First-principles data

rock-salt lithium chloride, (110) slab, t_film = 14.6 Å; PBE; average nearest-neighbor distance ⟨dNN⟩ 2.452 Å; slab thickness d between the centres of the outermost atoms 12.84 Å; separation of the closest pair of atoms 2.359 Å